Au3 Co4 Na1 O8 (space group Imm2); HSE; density 9.310 g/cm³; mean distance to the nearest neighbour 1.945 Å; lattice constant a 2.889 Å; lattice constant b 24.13 Å; lattice constant c 5.002 Å; mean distance from Au to its 2 nearest neighbours 2.064 Å
AlB2-type ScB2, Sr_{Sc} defect, 25% Sr; HSE; density of states within about 0.4 eV of the Fermi level 0.224 states/eV per atom
Al1 Co3 Sc2 (space group R-3m), Cd_{Al} defect, 1 in 4; BLYP; density of states within about 0.4 eV of the Fermi level 1.201 states/eV per atom; spin polarisation near the Fermi level -41.15 %; net spin moment of the cell 11.49 μB; largest spin moment on one atom 1.157 μB
As3 Mo1 Nb1 (space group Cm); HSE (remark: doubtful: it includes the strain energy of another functional's geometry); energy of mixing from Mo2As3 and Nb2As3 in the C2/m structure 4.397 meV/atom
CoSeBr (space group C2/m), sheet, 2 layers; r²SCAN+rVV10; electron effective mass 0.47 m_e
Al3 Ti2 Zn1 (space group P63/mmc); GGA-PBEsol; elastic constant C33 240.0 GPa; elastic constant C44 83.10 GPa; Poisson's ratio (Hill average) 0.197; longitudinal speed of sound in a polycrystal 7.413 km/s; transverse speed of sound in a polycrystal 4.556 km/s; elastic Debye temperature 603.1 K
TaW (space group P-1), neutral W vacancy (site 3 of 4), 32-atom cell, W-rich; r²SCAN; formation energy 3.9 eV
Ag1 Ga8 Mg2 (space group P4/mmm), Ag_{Ga}⁰ defect (site 2 of 3), 33-atom cell; r²SCAN; mean outward shift of the defect site's first shell of neighbours -0.004 Å; largest shift of a host atom 0.068 Å
As1 O6 Sr2 Y1 (space group R-3), Si_{As} defect, 1 in 4; GGA-PBEsol (remark: doubtful); net spin moment of the cell 0.333 μB; largest spin moment on one atom 0.036 μB
VPt14Ni (space group P4/mmm), neutral Pt vacancy (site 5 of 5), 32-atom cell; GGA-PBEsol; density of states within about 0.4 eV of the Fermi level 1.265 states/eV per atom; spin polarisation near the Fermi level -5.29 %; net spin moment of the cell 2.052 μB; largest spin moment on one atom 0.651 μB
Bi2 Nb4 Si1, slab cut parallel to the (100) plane, about 10 Å thick (on the ordered crystal's own axes), with Ta for the outermost Nb; HSE03; density of states within about 0.2 eV of the Fermi level 0.480 states/eV per atom
Ag3 Mg2 Sc3 (space group P-1), Mg_{Ag}⁰ defect (8-fold site), 32-atom cell; GGA-PBEsol (remark: doubtful: it relaxed to a cell whose proportions differ from the given one's by over 8%); density of states within about 0.4 eV of the Fermi level 0.892 states/eV per atom
AgCu4F8 (space group C2/m), neutral Cu vacancy (site 1 of 2), 26-atom cell; r²SCAN; mean outward shift of the defect site's first shell of neighbours 0.128 Å; largest shift of a host atom 0.714 Å
HfZr3O8 (space group I-42m), neutral Hf interstitial, 24-atom cell; GGA-PBEsol (remark: doubtful: two programs disagree under PBEsol); reflectance at 589 nm 40.47 %; extinction coefficient at 589 nm 2.135
Au1 Ni1 Sn3 (space group P21/c); N12 (remark: doubtful: it includes the strain energy of another functional's geometry); formation energy -0.2 eV/atom
B3 W2 (space group Imm2); r²SCAN; lattice constant a 3.035 Å; lattice constant b 3.082 Å; lattice constant c 10.37 Å; density 13.71 g/cm³; mean distance to the nearest neighbour 1.984 Å; shortest distance between two atoms 1.775 Å